Simulation summary

Task: estimate the r²SCAN+U result for trigonal platinum hafnium titanium oxide PtHfTiO6 (P312).
Answer: K_0 232 GPa

Q: What does G0W0 with spin-orbit coupling give for KBiP2Se6 (P21)?
A: The calculated VBM–CBM gap is 2.3 eV.

Task: estimate the r²SCAN+rVV10 result for hexagonal strontium hafnium selenide (P6_3/mmc).
Answer: E_f -1.7 eV/atom

Q: What does Ziman's formula (on r²SCAN's electron-phonon coupling, with PBEsol's spin-orbit correction) give for AcMgCdAl2 (P42/mmc) (spin-orbit: if heavy)?
A: The relative increase in electron-phonon resistivity with temperature at 300 K in r²SCAN (spin-orbit correction included, if any) is 0.367 % per K.

Task: estimate the DFT-r2SCAN result for Nb2O3F3 (F-43m).
Answer: charge-current spin polarization P_j (majority spin positive) 100 %, lowest plasma frequency ω_p along any direction 0.25 eV, maximum plasma frequency over all directions 0.25 eV, bulk resistivity times mean free path, ρ_0λ 774.7 10⁻¹⁶ Ω m², product of bulk resistivity and mean free path along the most favourable axis 774.7 10⁻¹⁶ Ω m² and resistivity scaling figure of merit ρ_0 × λ (worst axis) 774.7 10⁻¹⁶ Ω m²

Q: What does optB86b-vdW give for monoclinic BiZn(OH)Te2·5H2O (Cm)?
A: The E_f is -0.9 eV/atom.

Task: estimate the a thermal average over PBEsol's bands (fitted to HSE06's) result for trigonal palladium(IV) oxide (P-3m1) (carriers: electrons).
Answer: electron conductivity effective mass (HSE06) 0.898 m_0

Q: What does a learned potential, on a structure that the potential relaxed and DFT didn't give for tetragonal zirconium niobium nitride Zr2Nb12N (P4mm)?
A: The mean atomic volume of the structure optimised with a machine-learned potential and not with DFT is 17.45 A^3/atom, the E_f (MLIP energy and geometry, not DFT-relaxed) is -0.243 eV/atom and the ΔE_MLIP vs. competing phases (MLIP-relaxed, not DFT-relaxed) is 26 meV/atom.